Computed values

| Formula | Symmetry | Case | Functional | Remark | Result |
|---|---|---|---|---|---|
| BeZn3Te4 | P-4m2 | - | r2SCAN meta-GGA | - | lowest optical phonon at the zone centre (negative if imaginary) 51.41 cm⁻¹; mean electronic relative permittivity 7.586; long-wavelength refractive index (mean over directions) 2.754; birefringence (extraordinary less ordinary index) 0.006 |
| Ac2SeSBr2 | P-4m2 | +1% biaxial strain in the (001) plane | r²SCAN+D3(BJ) | - | lowest optical phonon at the zone centre (negative if imaginary) 55.69 cm⁻¹; mean electronic relative permittivity 4.606; long-wavelength refractive index (mean over directions) 2.146; birefringence (extraordinary less ordinary index) -0.106 |
| antiperovskite Sc3InN | Pm-3m | -2% uniaxial strain along [111] | PET-MAD-S 1.6 (machine-learned potential) | - | lowest optical phonon at the zone centre (negative if imaginary) 149.4 cm⁻¹ |
| InGaAsP | P-4m2 | - | PET-OMat-S (machine-learned potential) | - | lowest optical phonon at the zone centre (negative if imaginary) 51.14 cm⁻¹ |
| LaPdZn2Al intermetallic | Imm2 | - | HSEsol | - | lowest optical phonon at the zone centre (negative if imaginary) 77.96 cm⁻¹ |
| Ag2CuSbTe4 | I-42m | +2% uniaxial strain along [100] | r2SCAN meta-GGA | - | lowest optical phonon at the zone centre (negative if imaginary) 36.99 cm⁻¹ |
| PtGaSi | P4/nmm | - | SevenNet-0 (machine-learned potential) | doubtful: it relaxed to a cell whose proportions differ from the given one's by over 8% | lowest optical phonon at the zone centre (negative if imaginary) 73.26 cm⁻¹ |
| Y3PdAg2 | P4/mmm | at 1.5 GPa | r2SCAN meta-GGA | - | lowest optical phonon at the zone centre (negative if imaginary) 59.50 cm⁻¹ |
| stannite Cu2HgSnSe4 | - | +1.5% shear strain between [001] and [110] | PET-MAD-S 1.6+D3(BJ) (machine-learned potential) | - | lowest optical phonon at the zone centre (negative if imaginary) 34.59 cm⁻¹ |
| SrIrZn intermetallic | P-6m2 | - | DFT (PBEsol) | - | lowest optical phonon at the zone centre (negative if imaginary) 106.5 cm⁻¹; resistivity from phonons at 300 K (in the basal plane) 5.797 μΩ cm; resistivity from phonons at 300 K (along c) 28.49 μΩ cm; electron-phonon coupling constant λ 0.136; electrons' mean free path at 300 K 22.71 nm |
| Sc5C3N | P63mc | +4.5% shear strain between [0001] and [1-100] | r2SCAN meta-GGA | - | lowest optical phonon at the zone centre (negative if imaginary) 42.39 cm⁻¹ |
| lanthanum gold selenide (LaAuSe2) | Pnnm | - | r2SCAN meta-GGA | - | lowest optical phonon at the zone centre (negative if imaginary) 20.36 cm⁻¹ |
| lead tin sulfide (Pb7SnS8) | Fm-3m | - | DFT (PBEsol) | - | lowest optical phonon at the zone centre (negative if imaginary) -25.49 cm⁻¹ |
| cubic Laves phase NbCo2 | - | +3% biaxial strain in the (001) plane | r2SCAN meta-GGA | - | lowest optical phonon at the zone centre (negative if imaginary) -81.16 cm⁻¹ |
| LuTaO4 | P2/c | +2.4% uniaxial strain along [010] | DFT (PBEsol) | - | lowest optical phonon at the zone centre (negative if imaginary) 76.00 cm⁻¹ |
| MgZn2SbS4 | I-42m | - | PET-OMat-S (machine-learned potential) | - | lowest optical phonon at the zone centre (negative if imaginary) -146.1 cm⁻¹ |